La₂NiAl₄Ge₂ (I4/mmm, No. 139) / DFT-PBEsol / lowest optical phonon at the zone centre (negative if imaginary) 73.62 cm⁻¹